Computed values

Task: estimate the HSE06 result for a fluorine interstitial neighboring a vacancy in Si (charge 0, spin 1/2, about Cs symmetry, nucleus: F with 1 Si at 1.64 Å, part of the defect, 2.88 Å from the atom with the most spin) (remark: in a test radical the isotropic part was over 25% off the all-electron value).
Answer: principal fluorine-19 hyperfine coupling closest to zero 110 MHz, intermediate-magnitude principal value of the ¹⁹F hyperfine tensor 113 MHz, largest-magnitude principal value of the ¹⁹F hyperfine tensor 165 MHz and core-polarisation correction to a_iso(¹⁹F) -10.6 MHz

Q: What does HSE06 give for interstitial O next to interstitial O in hexagonal La2O3 (space group P-3m1) (in its lowest form at each charge) (remark: not checked against measurements)?
A: The E(2-/4-) - E_VBM is 2.05 eV, the shift per unit pressure of the (-2/-4) defect level measured from the valence band edge, E_T − E_V is 27 meV/GPa and the d[E_C − ε(-2/-4)]/dP is -22 meV/GPa.

Q: What does r2SCAN give for an oxygen monovacancy neighboring a nitrogen substitutional on oxygen in HfZrO4 (space group No. 7) (polar o-phase, Hf/Zr on alternating (001) planes, q = +3, at sites O (2 Hf at 2.04–2.14 Å, 1 Zr at 2.17 Å) and O (2 Zr at 2.03–2.16 Å, 1 Hf at 2.13 Å)) (remark: such values missed their lab check, which had only other elements; the frozen core may make Hf's shifts 10 to 20% too large)?
A: The initial-state Hf 4f core-level binding energy shift relative to the pristine crystal for an atom 1.8 Å from the defect center is 0.32 eV and the initial-state Hf 4f core-level binding energy shift relative to the pristine crystal for an atom 2.7 Å from the defect center is 0.36 eV.

Q: What does PBE0-D3(BJ)/SMD//B3LYP-D4 give for the scission by aqueous OH⁻ of the Zr–N bond in a ZrF3-NHZr(OH)3 cluster modeling the oxidized surface of zirconium nitride (with 3 extra water molecules treated explicitly, 1 mol L⁻¹ etchant, via hydrolysis) (remark: this method missed its lab check; includes the metal's uptake of water; the metal may hold too few waters; forms with a further bridge, which can be much lower, were left out)?
A: The free energy of the pre-reaction complex with respect to the isolated reactants at 25 °C is -165.9 kJ mol⁻¹, the free energy barrier to Zr–N bond breaking measured from the isolated reactants at 25 °C is -126.8 kJ mol⁻¹ and the Gibbs free energy change from the separated reactants to the product complex at 25 °C is -222.7 kJ mol⁻¹.

Task: estimate the r2SCAN result for As on Si's site next to C on Si's site in α-quartz SiO2 (space group P3221) (charge +1, C1 symmetry, local vibrational mode: the highest of 2).
Answer: fractional contribution of the defect's carbon atom to the kinetic energy of the mode 0.67, mode kinetic energy fraction on O at 1.28 Å from the defect C atom (higher value of 2 such neighbors) 0.19, mode kinetic energy fraction on O at 1.28 Å from the defect C atom (lower value of 2 such neighbors) 0.09 and inclination to the c axis of the motion of the carbon atom in the defect 53 degrees

Task: estimate the harmonic transition-state theory on rev-vdW-DF2 result for the reaction CH3C(CH2)C(CH3)CH3* → dmbd* + H* on Ru/Si-terminated CsCl-type RuSi(110) (dmbd: 2,3-dimethylbutadiene) (remark: this method missed its lab check on barriers).
Answer: log10(k_f/s⁻¹) at 200 °C 7.2, log10(k_f/s⁻¹) at 300 °C 8.3, log10(k_f/s⁻¹) at 400 °C 9.0 and lg(k_rev/s⁻¹) at 300 °C, site-normalised, unit coverages 7.3

Q: What does r2SCAN give for an O atom (bonded to 1 In and 2 Zn; 2.76 Å from the defect) at an O vacancy holding one H (charge -1; as H on metal; the missing O was bonded to 1 In, 2 Ga and 1 Zn; nearest metals Ga at 1.7 Å, Ga at 1.7 Å, Zn at 1.9 Å, In at 2.6 Å and Ga at 3.2 Å) in amorphous In-Ga-Zn oxide (In:Ga:Zn = 1:3:6) (remark: not checked against measurements; a learned potential made the glass; metals trap two of the electrons, and in HSE06 such forms are almost never as stable as charge +1; without the cell's charged background, about 0.2 eV higher per unit of positive charge; with the core hole its sign may differ)?
A: The O 1s binding energy shift in the initial-state approximation, relative to the O mean in the pristine film is -0.46 eV and the ΔE_B(O 1s, initial state) with respect to the same site in the defect-free cell is 0.15 eV.

Task: estimate the harmonic transition-state theory on rev-vdW-DF2 result for the SiH3CH2CHCH2* → CH2CHCH2* + SiH3* step on the Si-terminated IrSi(011) surface, indexed with b < a < c (remark: this method missed its lab check on barriers; it probably has a faster way to split).
Answer: lg(k_rev/s⁻¹) at 300 °C, site-normalised, unit coverages -9.5 and log10 of the reaction probability per gas-surface collision at 300 °C -6.0

Task: estimate the r2SCAN result for an O atom (bonded to 4 In; 3.69 Å from the defect) at an O vacancy (charge 0; the missing O was bonded to 3 In; nearest metals In at 1.5 Å, In at 1.8 Å, In at 3.0 Å, In at 3.6 Å and In at 3.7 Å) in amorphous In2O3 (remark: such values missed their lab check; a learned potential made the glass; the sign means little, as η is near 1).
Answer: ¹⁷O quadrupole coupling C_Q (eQV_zz/h) 3.16 MHz and electric-field-gradient (EFG) asymmetry η 0.96

Task: estimate the rev-vdW-DF2 result for in-plane N_S + V_S pair in a suspended 2H-WS2 monolayer.
Answer: stable charge state at midgap Fermi level -1 e

Task: estimate the LAK + Boltzmann transport result for D019 Al3Y(0001) with 8.0 O atoms per nm², deposited at random and annealed (mean value from 2 model surfaces, 137 Å² per periodic surface cell) (remark: the same calculation in r2SCAN missed its lab check on pure metals).
Answer: drift-momentum loss fraction 1 − p on electron scattering (specular = 0) 0.696 and excess resistivity × film thickness per surface, thick-film limit 39.90 μΩ cm nm

Task: estimate the scalar-relativistic ωB97M-V result for the Mo + Ag system (two neutral atoms in free space) (pair energy minus the sum of the isolated-atom energies, lowest state found) (remark: not checked against measurements).
Answer: pair potential V(r) at r = 2.2 Å -0.022 eV and pair potential V(r) at r = 2.4 Å -0.941 eV

Q: What does PBE0-D3(BJ) on r2SCAN+rVV10 geometries give for the reaction Si-O + H2O → Si-OH + H-O of one molecule with one Si-O bond in amorphous fluorinated silicon oxide (SiOF) with 7 at.% fluorine (simulation cell Si36F8O68) (for a single 1.62 Å bond selected for its low transition-state energy, attacked Si coordinated by 1 F and 3 O, leaving O by 2 Si, Si–O–Si angle 135°) (remark: the glass is a bond-switching model)?
A: The calculated E_g(Γ) before the molecule arrives is 8.41 eV, the calculated Γ-point band gap of the supercell in the pre-reaction complex is 7.55 eV, the calculated Γ-point band gap of the cell at the transition state is 8.35 eV and the calculated Γ–Γ gap of the periodic cell in the product configuration is 8.38 eV.

Task: estimate the r2SCAN result for an O atom (bonded to 2 In and 1 Zn; to 2 In, 1 Ga and 1 Zn without the defect; 2.53 Å from the defect) at an O vacancy (charge 0; the missing O was bonded to 1 In, 1 Ga and 2 Zn; nearest metals Ga at 1.7 Å, Zn at 1.8 Å, Zn at 2.3 Å, In at 2.4 Å and Zn at 3.2 Å) in amorphous InGaZnO4 (remark: not checked against measurements; a learned potential made the glass; with the core hole its sign may differ).
Answer: O 1s binding energy shift in the initial-state approximation, relative to the O mean in the pristine film -0.09 eV and ΔE_B(O 1s, initial state) with respect to the same site in the defect-free cell -0.05 eV

Q: What does transition-state theory on r2SCAN+rVV10 give for tetrakis(dimethylamido)hafnium adsorbed on a full inhibitor layer of trimethoxy(propyl)silane (bound by Si(nPr)(OMe)3 → SiC5H13O2* + CH3O*; 1.7 per nm²) on bare TiN(100) (1.78 nm² cell) (remark: not checked against measurements; its electronic state is in doubt; with estimated vibrations)?
A: The base-10 logarithm of the rate constant for desorption of the intact molecule in s⁻¹ at 150 °C is 11.9.

Q: What does HSE06 on r2SCAN+rVV10 geometries give for m-phase ZrO2 (P21/c) with a cerium content of 6.25% of all cations (on a (001) polar-phase template at +1% epitaxial strain, in its own energetically favored orientation, one Zr30Ce2O64 quasirandom configuration) (remark: not checked against measurements)?
A: The top of the occupied states relative to that of the polar orthorhombic Pca2_1 film, anion-aligned is -0.08 eV and the ΔE_CBM vs polar Pca21 film (anion alignment) is 0.11 eV.